Compound & Space group & Method & Remark & Result \\
\hline
NbBeB & P-6m2 & r2SCAN & - & crystallographic density D$_x$ 6.20 g/cm^3; energy above the convex hull of competing phases -71 meV atom⁻¹; crystal binding energy relative to isolated atoms 6.19 eV/atom; total density of states (TDOS) at E$_F$ 0.08 per eV per atom \\
NbCl4 & C2/m & strained cells' stresses (r²SCAN+rVV10) & - & AMSET input longitudinal modulus 34 GPa \\
Li$_2$WO$_4$·H$_2$O & P2$_1$, no. 4 & r2SCAN & without LO-TO splitting & ω$_{max}$(Γ) 3731 1/cm \\
Sc$_2$(CN$_2$)$_3$ & C2/m, no. 12 & r²SCAN, of the electrons alone, at long wavelengths & - & real part of the refractive index 2.072; birefringence magnitude 0.786 \\
sodium lithium zinc antimonide (NaLi$_2$Zn$_3$Sb$_3$) & P3m1, no. 156 & HSE06 & - & computed E$_{gap}$ 1.1 eV \\
LiTlS & P4/nmm & DD-r²SCANH with spin-orbit coupling & - & computed E$_{gap}$ 1.7 eV \\
PbBi intermetallic & Amm2, no. 38 & r2SCAN & - & cell volume per atom 32 A^3/atom \\
HgSn$_7$ intermetallic & P6/mmm, no. 191 & linear response in PBEsol & - & electron-phonon coupling parameter λ$_{el}$-ph 0.87 \\